Computed values

MnSi2 (manganese disilicide) in Cmce, (101)-oriented surface; DFT-r2SCAN; surface energy: 1.72 J/m2
Al2CaMgN6Si2 in P2_1, (10-1)-oriented surface; DFT-r2SCAN; surface energy: 1.74 J/m2
CoHfP in Pnma, (210)-oriented surface, nonmagnetic calculation; DFT-r2SCAN; surface energy: 1.98 J/m2
Ga4LaZn2 in P-4m2, (100)-oriented surface; DFT-PBEsol; surface energy: 0.80 J/m2
Ti16N15 in P4/mmm, (110) surface; DFT-r2SCAN; surface energy: 1.52 J/m2
HfO3Zn in R3c, (01-12)-oriented surface; DFT-r2SCAN; surface energy: 1.47 J/m2
Cd12Mg17 in I-43m, (110)-oriented surface; DFT-r2SCAN; surface energy: 0.62 J/m2
BaH12Ir2Nd2Te in P2_1/m, (001)-oriented surface; DFT-r2SCAN; surface energy: 0.24 J/m2
InMgS4Sc in P2/c, (001)-oriented surface; r2SCAN+rVV10 (remark: may be polar); surface energy: 0.89 J/m2
AlCo7O12 in R-3, (11-20)-oriented surface, nonmagnetic calculation; DFT-r2SCAN (remark: may be polar); surface energy: 2.42 J/m2
CuAu-ordered silver indium disulfide, (001)-oriented surface; r2SCAN+rVV10; surface energy: 0.41 J/m2
CdMgS2 in Pna2_1, (110)-oriented surface; DFT-r2SCAN; surface energy: 0.52 J/m2
Ag2BaGeS4 in I-42m, (001)-oriented surface; DFT-r2SCAN (remark: may be polar); surface energy: 0.73 J/m2
ScSe3Y in R3c, (01-12)-oriented surface; DFT-r2SCAN; surface energy: 0.51 J/m2
Ir3Li3Pt2Sn5Ti5 in I-4m2, (001)-oriented surface; r2SCAN+rVV10 (remark: may be polar); surface energy: 2.21 J/m2
Ir2SnTe in P-6m2, (20-21)-oriented surface; DFT-r2SCAN; surface energy: 1.02 J/m2
BiNb2S4Sn in P2_1/c, (100)-oriented surface; r2SCAN+rVV10 (remark: perhaps lowered by a distortion); surface energy: 0.22 J/m2
YRh5 in P6/mmm, (20-21) surface; DFT-r2SCAN; surface energy: 1.93 J/m2
jeppeite (K2Ti6O13) in C2/m, (100) surface; DFT-r2SCAN; surface energy: 0.71 J/m2
Ba16O23Pt8Se in Amm2, (011)-oriented surface; DFT-r2SCAN (remark: may be polar); surface energy: 0.73 J/m2
AuCs2H2 in Cmce, (100)-oriented surface; r2SCAN+rVV10; surface energy: 0.12 J/m2
InSbSe3 in P321, (0001)-oriented surface; r2SCAN+rVV10; surface energy: 0.11 J/m2
AgAsBa4Se2 in P4/mmm, (001)-oriented surface; r2SCAN+rVV10; surface energy: 0.39 J/m2
NiB (nickel monoboride) in P4_2/nmc, (110)-oriented surface, nonmagnetic calculation; DFT-r2SCAN; surface energy: 1.67 J/m2
B3Sc2W in Cmcm, (130)-oriented surface; DFT-r2SCAN; surface energy: 2.02 J/m2
N3Y2Zr in I4/mmm, (001)-oriented surface; DFT-r2SCAN; surface energy: 1.07 J/m2
Rb2Ta2WTeO12 in C2/m, (100) surface; DFT-r2SCAN; surface energy: 1.03 J/m2
CHf2N in I4_1/amd, (100)-oriented surface; DFT-r2SCAN; surface energy: 1.79 J/m2
FeCoB8 in P-4m2, (001) surface; DFT-r2SCAN; surface energy: 0.56 J/m2
CuHo3Se7Si in P6_3, (11-22)-oriented surface; DFT-r2SCAN; surface energy: 0.62 J/m2
Be4Cu6ThY in P6/mmm, (11-23)-oriented surface; DFT-r2SCAN; surface energy: 1.72 J/m2
Mg2Pt7Au in P4/mmm, (001) surface; DFT-r2SCAN; surface energy: 1.27 J/m2